First-principles data

- L12 PtPd$_3$: PET-OMAD-S (machine-learned potential) V/N 14.6 Å^3/atom